| compound | space group | case | functional | calculated bandgap energy [eV] |
|---|---|---|---|---|
| BaBiO6P | P312, #149 | in the BaVBiO6 lattice | AM05 | 0.54 |
| V3Zn6Al2Ga | C2/m | at 2 GPa | HISS | 0.00 |
| F6KNaTi | P312, #149 | (10-10) in-plane biaxial strain of +1% | r2SCAN | 5.62 |
| O6RuSrTe | P312, #149 | uniaxial strain ∥ [0001]: -2.4%, transverse dimensions constant | HSE06 | 1.89 |